boron nitride in F-43m, point defect Al_{B}, neutral, 1e20 defects/cm³, 300 K, relaxation-time approximation by r2SCAN + T-matrix and Boltzmann transport (remark: this method missed its lab check) -> phonon frequency f_50 at 50% of the accumulated κph 7.1 THz, MFP below which phonons contribute 50% of the lattice thermal conductivity 390 nm
w-aluminum nitride, point defect Zn_{i}, neutral, 1e20 defects/cm³, 300 K, relaxation-time approximation by r2SCAN + T-matrix and Boltzmann transport (remark: this method missed its lab check) -> phonon frequency f_50 at 50% of the accumulated κph 3.4 THz, MFP below which phonons contribute 50% of the lattice thermal conductivity 150 nm
zincblende Ge0.5Si0.5, point defect W_{i}, ordered model, neutral, 1e20 defects/cm³, 300 K, relaxation-time approximation by r2SCAN + T-matrix and Boltzmann transport (remark: this method missed its lab check; the real, disordered material conducts heat much less well) -> phonon frequency f_50 at 50% of the accumulated κph 1.2 THz, MFP below which phonons contribute 50% of the lattice thermal conductivity 790 nm
4H-silicon carbide, point defect Na_{C}, 4H polytype, hexagonal (h) C site, charge +3, Na relaxed off the site, like an interstitial beside a vacancy, no free-carrier scattering, 1e20 defects/cm³, 300 K, relaxation-time approximation by HSE06 (partly with r2SCAN force constants) + T-matrix and Boltzmann transport (remark: the same calculation in r2SCAN missed its lab check on dopants that give free carriers; the defect's scattering is probably a little low; from a small supercell, whose images affect the defect strongly) -> phonon frequency f_50 at 50% of the accumulated κph 2.6 THz, MFP below which phonons contribute 50% of the lattice thermal conductivity 380 nm
magnesium oxide in Fm-3m, O vacancy, charge +2, no free-carrier scattering, 1e20 defects/cm³, 300 K, relaxation-time approximation by PBEsol (partly with r2SCAN force constants) + T-matrix and Boltzmann transport (remark: the same calculation in r2SCAN missed its lab check on dopants that give free carriers; the defect's scattering is probably a little low; a lower structure may have been missed; this charge state may not be the stable one) -> phonon frequency f_50 at 50% of the accumulated κph 5.7 THz, MFP below which phonons contribute 50% of the lattice thermal conductivity 31 nm
aluminum antimonide in F-43m, point defect Ni_{i}, neutral, 1e20 defects/cm³, 300 K, relaxation-time approximation by HSE06 (partly with r2SCAN force constants) + T-matrix and Boltzmann transport (remark: the same calculation in r2SCAN missed its lab check) -> phonon frequency f_50 at 50% of the accumulated κph 1.2 THz, MFP below which phonons contribute 50% of the lattice thermal conductivity 490 nm
zincblende boron arsenide, point defect Cl_{As}, neutral, 2 unpaired electrons, 1e20 defects/cm³, 300 K, relaxation-time approximation by r2SCAN + T-matrix and Boltzmann transport (remark: this method missed its lab check; leaves out scattering by the defect's spin or reorientation) -> phonon frequency f_50 at 50% of the accumulated κph 2.6 THz, MFP below which phonons contribute 50% of the lattice thermal conductivity 250 nm
wurtzite gallium nitride in P63mc, point defect Ni_{i}, charge +2, 2 unpaired electrons, no free-carrier scattering, 1e20 defects/cm³, 300 K, relaxation-time approximation by PBEsol (partly with r2SCAN force constants) + T-matrix and Boltzmann transport (remark: the same calculation in r2SCAN missed its lab check on dopants that give free carriers; the defect's scattering is probably a little low; leaves out scattering by the defect's spin or reorientation) -> phonon frequency f_50 at 50% of the accumulated κph 1.9 THz, MFP below which phonons contribute 50% of the lattice thermal conductivity 970 nm
rutile tin dioxide, point defect F_{O}, charge +1, no free-carrier scattering, 1e20 defects/cm³, 300 K, relaxation-time approximation by r2SCAN + T-matrix and Boltzmann transport (remark: this method missed its lab check on dopants that give free carriers; the defect's scattering is probably a little low) -> phonon frequency f_50 at 50% of the accumulated κph 2.9 THz, MFP below which phonons contribute 50% of the lattice thermal conductivity 79 nm
c-boron phosphide, point defect Y_{B}, neutral, Y relaxed off the site, 1e20 defects/cm³, 300 K, relaxation-time approximation by r2SCAN + T-matrix and Boltzmann transport (remark: this method missed its lab check; may not be converged in the phonon mesh) -> phonon frequency f_50 at 50% of the accumulated κph 4.8 THz, MFP below which phonons contribute 50% of the lattice thermal conductivity 99 nm
bixbyite indium(III) oxide, point defect Ge_{In}, S6-symmetric In site, charge +1, no free-carrier scattering, 1e20 defects/cm³, 300 K, relaxation-time approximation by PBEsol (partly with r2SCAN force constants) + T-matrix and Boltzmann transport (remark: the same calculation in r2SCAN missed its lab check on dopants that give free carriers; the defect's scattering is probably a little low) -> phonon frequency f_50 at 50% of the accumulated κph 1.5 THz, MFP below which phonons contribute 50% of the lattice thermal conductivity 120 nm
zinc-blende AlAs in F-43m, C on Al's site, charge -1, no free-carrier scattering, 1e20 defects/cm³, 300 K, relaxation-time approximation by HSE06 (partly with r2SCAN force constants) + T-matrix and Boltzmann transport (remark: the same calculation in r2SCAN missed its lab check on dopants that give free carriers; the defect's scattering is probably a little low; from a small supercell, whose images affect the defect strongly; the force constants are rough) -> phonon frequency f_50 at 50% of the accumulated κph 1.9 THz, MFP below which phonons contribute 50% of the lattice thermal conductivity 150 nm
c-silicon, point defect W_{Si}, neutral, 2 unpaired electrons, 1e20 defects/cm³, 300 K, relaxation-time approximation by HSE06 (partly with r2SCAN force constants) + T-matrix and Boltzmann transport (remark: the same calculation in r2SCAN missed its lab check; leaves out scattering by the defect's spin or reorientation; from a small supercell, whose images affect the defect strongly) -> phonon frequency f_50 at 50% of the accumulated κph 3.0 THz, MFP below which phonons contribute 50% of the lattice thermal conductivity 98 nm
zinc-blende GaAs in F-43m, Bi on Ga's site, neutral, 1e20 defects/cm³, 300 K, relaxation-time approximation by r2SCAN + T-matrix and Boltzmann transport (remark: this method missed its lab check) -> phonon frequency f_50 at 50% of the accumulated κph 2.4 THz, MFP below which phonons contribute 50% of the lattice thermal conductivity 70 nm
indium gallium zinc oxide in R3m, point defect Fe_{In}, ordered model, neutral, 5 unpaired electrons, 1e20 defects/cm³, 300 K, relaxation-time approximation by PBEsol (partly with r2SCAN force constants) + T-matrix and Boltzmann transport (remark: the same calculation in r2SCAN missed its lab check; leaves out scattering by the defect's spin or reorientation; the real, disordered material conducts heat much less well) -> phonon frequency f_50 at 50% of the accumulated κph 1.6 THz, MFP below which phonons contribute 50% of the lattice thermal conductivity 190 nm
zincblende indium phosphide in F-43m, point defect H_{P}, charge +2, H relaxed off the site, no free-carrier scattering, 1e20 defects/cm³, 300 K, relaxation-time approximation by HSE06 (partly with r2SCAN force constants) + T-matrix and Boltzmann transport (remark: the same calculation in r2SCAN missed its lab check on dopants that give free carriers; the defect's scattering is probably a little low) -> phonon frequency f_50 at 50% of the accumulated κph 0.74 THz, MFP below which phonons contribute 50% of the lattice thermal conductivity 760 nm